First-principles data

| crystal | symmetry | case | functional | remark | result | experiment |
|---|---|---|---|---|---|---|
| tetragonal AlCu₂GaSe₄ | No. 82 | - | rSCAN | - | hole effective mass (harmonic mean over directions) 0.302 m₀ | - |
| Li4VO4 | I-4 | - | DFT (LDA) | - | theoretical E_gap 0.00 eV | - |
| rhombohedral scandium orthoaluminate | No. 155 | - | DFT-PBE | - | C33 310.4 GPa; C44 94.42 GPa; Poisson's ratio νH in the Hill approximation 0.283; longitudinal wave velocity of the polycrystalline aggregate 9.269 km/s; polycrystalline transverse sound velocity 5.095 km/s; ΘD (elastic) 776.9 K | ScAlO3 (perovskite, Pnma): longitudinal speed of sound 10.08 km/s (isotropic aggregate), transverse speed of sound 5.72 km/s (isotropic aggregate value) |
| 1T-titanium(IV) selenide | - | +0.5% equibiaxial strain in (0001) | DFT-r2SCAN | - | electronic density of states near the Fermi level (within about 0.2 eV) 0.233 states/eV per atom; mean Fermi speed 3.821 10⁵ m/s | - |
| trigonal AlAs₂B₃N₆ | No. 156 | P = 8 GPa | DFT (LDA) | - | electronic density of states near the Fermi level (within about 0.4 eV) 0.180 states/eV per atom | - |
| L12 HfAl3 | Pm-3m | - | DFT-PBEsol | - | bulk modulus K 111 GPa | - |
| BaMo2As2 | I4/mmm | - | DFT-PBE | without LO-TO splitting | ω_max(Γ) 281 cm⁻¹ | - |
| zinc blende ZnS | - | [110]–[001] shear strain: +3% | DFT-r2SCAN | - | theoretical E_gap 2.63 eV | unstrained ZnS (sphalerite, F-43m): band gap 3.6 eV |